Calculated properties

formula  symmetry  functional  result
CrHf3S8  R-3m  r2SCAN+rVV10  minimum Cr–S interatomic distance 2.43 Å; minimum Hf–S interatomic distance 2.53 Å
GeHf4Se5  C2/m  DFT (r2SCAN)  volume-normalised absorption cross-section of a small spherical particle in water over 400–700 nm 14 μm²/μm³; volume-normalised absorption cross-section of a small spherical particle in water over 700–1350 nm 7.6 μm²/μm³
Ca2In5Sn5  P-1  DFT (r2SCAN)  L* value 90; CIE a* -1; CIELAB b* (+ yellow, − blue) 1; chroma C* 1
Mn2Ni9Zr  P4/mmm  DFT (r2SCAN)  4d-projected local density of states at the Fermi level per eV per zirconium atom 0.35; 3d-projected local density of states at the Fermi level per eV per manganese atom 0.25; 3d-projected local density of states at the Fermi level per eV per nickel atom 0.49
H4Mg2Ru  Cmcm  DFT (r2SCAN)  me* 0.83 m_0
Zr3BP  Cmcm  DFT (r2SCAN)  minimum Zr–B interatomic distance 2.35 Å; minimum Zr–P interatomic distance 2.69 Å
RuAl2  I4/mmm  DFT (r2SCAN)  real part of the dielectric function at 633 nm 22; imaginary permittivity ε″ at 633 nm 8.2
Cr2Na3SbTe6  C2/m  r2SCAN+rVV10  minimum Cr–Te interatomic distance 2.79 Å; minimum Sb–Te interatomic distance 3.01 Å; minimum Na–Te interatomic distance 3.09 Å
Ni7Al3  C2/m  DFT (r2SCAN)  minimum Ni–Al interatomic distance 2.40 Å; closest Ni–Ni contact distance 2.48 Å
Ni12Zr  I4/mmm  r2SCAN with spin–orbit coupling  magnetic anisotropy constant K -0.74 MJ/m³; magnetocrystalline anisotropy energy -0.057 meV per magnetic atom; spin magnetisation 0.47 T
BiSn2Sr  P4/mmm  r2SCAN+rVV10  principal component of the electric field gradient at the bismuth site 61.6 ×10²¹ V/m²; EFG asymmetry parameter η at the Bi site 0.00; Bi quadrupolar coupling constant CQ (absolute value) 629 MHz; highest NQR transition frequency for Bi 105 MHz
MgO6PuTl  P4_2nm  DFT (r2SCAN)  in-plane (ab) hole effective mass 3.7 m_0; effective hole mass along the crystallographic c axis 3.9 m_0
Co2RhSc6  Immm  DFT (r2SCAN)  maximum local spin magnetic moment μ_spin within a sphere 0.71 μ_B
Cu5O12P2  Pc  DFT (r2SCAN)  total magnetic moment per atom 0.00 μB/atom
Sc6C3S2  C2/m  DFT (r2SCAN)  3d-projected local density of states at the Fermi level per eV per scandium atom 0.48; 2p-projected local density of states at the Fermi level per eV per carbon atom 0.031; 3p-projected local density of states at the Fermi level per eV per sulfur atom 0.026
InNdZn  P6_3/mmc  DFT (r2SCAN)  modulus of rigidity 48.3 GPa; Young's modulus 116 GPa; Poisson ratio 0.20; ρ 7.34 g/cc; hydrostatic bulk modulus 63.0 GPa; universal elastic anisotropy (AU) 0.44